Within r²SCAN+rVV10, a freestanding sheet of GeO (germanous oxide) (#44) (1L) is found to have a heat of formation of -1.14 eV per atom. Within GGA-PBEsol, a (100) surface slab of Sc5HfN4 (around 13 Å in thickness, indices relative to the ordered structure's axes, outermost Sc exchanged for Bi) is found to have a density of electronic states g(E) within roughly 0.2 eV on either side of the Fermi level of 0.236 states/eV per atom. Within r²SCAN, a (001) surface slab of Pt2NiCu3 (around 11 Å in thickness, indices relative to the ordered structure's axes, outermost Cu exchanged for Fe) (remark: doubtful) is found to have a density of electronic states g(E) within roughly 0.2 eV on either side of the Fermi level of 0.819 states/eV per atom and a spin polarization near the Fermi level of -48.05 %. A (10-11)-oriented surface of Pt6Ga8Si (#148) (film 11.7 angstroms in thickness) was studied in HSE12s, where its work function φ equals 4.72 eV. Within r²SCAN, the point defect N(C) in CsC2O2 (#12) (1-in-16 replacement) is found to have a cell spin magnetic moment of 1 μ_B and a maximum spin magnetic moment on a single atom of 0.202 μ_B. La4Pt3Au (Pmm2) was studied in MS-PBEl, where its density of electronic states g(E) within roughly 0.4 eV on either side of the Fermi level equals 0.755 states/eV per atom. NiSn2 (Fm-3m) was studied in TM, where its atomic volume equals 19.6 Å³ per atom. Within r²SCAN-L, the point defect Hf(Sc) (12-fold site) in Sc5Pd2Au (#140) (1-in-20 replacement) is found to have a density of electronic states g(E) within roughly 0.4 eV on either side of the Fermi level of 1.146 states/eV per atom. The point defect Vac(Fe)^× in Ta2FeB2 (#127) (30 atoms per supercell) was studied in HSE, where its density of electronic states g(E) within roughly 0.4 eV on either side of the Fermi level equals 0.229 states/eV per atom, its spin polarization near the Fermi level equals 6.96 %, its cell spin magnetic moment equals 10.99 μ_B and its maximum spin magnetic moment on a single atom equals 2.687 μ_B. Within GGA-PBEsol, a (010) surface slab of PbO2 (plumbic oxide) (thickness ≈ 15 Å, Se substituted for the outermost O) is found to have a calculated E_gap of 0.00 eV. K3NbSe2Te2 (#42) was studied in PET-OMat-S (machine-learned potential), where its wavenumber of the lowest-lying optical phonon at the Brillouin zone centre (negative if imaginary) equals 41.22 cm⁻¹. A (110)-oriented surface of Mn2IrSi (#216) (film 4.1 angstroms in thickness) was studied in HISS, where its work function φ equals 4.05 eV. YIn3Ir4O14 (#166) was studied in AM05 (remark: doubtful: it includes the strain energy of another functional's geometry), where its mixing energy relative to Y2Ir2O7 and In2Ir2O7 in the Fd-3m structure equals -2.626 meV/atom. In5SnSe6 (#8) (middle dopant pair) was studied in r²SCAN+SOC (remark: doubtful: it includes the strain energy of another functional's geometry), where its defect–defect interaction energy (negative if attractive) equals -0.187 eV. Within r²SCAN, a (001)-oriented surface of FeCoNi (#62) (film 7.4 angstroms in thickness) is found to have a surface formation energy of 2.16 J/m2. The point defect Sb(Ti) in Hf2TiSiO8 (#119) (1-in-4 replacement) was studied in DD-r²SCANH, where its calculated widest DOS gap near the Fermi level EF equals 3.305 eV, its calculated gap between the highest occupied and lowest unoccupied levels equals 2.534 eV, its cell spin magnetic moment equals 1 μ_B and its maximum spin magnetic moment on a single atom equals 0.147 μ_B.